Calculated properties

Within HSE06 on r2SCAN geometries, an O atom (bonded to 2 In and 1 Ga; 3.51 Å from the defect) at an O vacancy holding two H (charge +2; as one H on metal and a hydroxyl; the missing O was bonded to 2 In, 1 Ga and 1 Zn; nearest metals In at 1.6 Å, Ga at 2.4 Å, In at 2.5 Å, Zn at 2.8 Å and In at 3.7 Å) in amorphous phase of In-Ga-Zn-O with 4:1:1 cation stoichiometry (remark: such values missed their lab check; a learned potential made the glass) is found to have a quadrupole coupling C_Q of ¹⁷O of 5.26 MHz.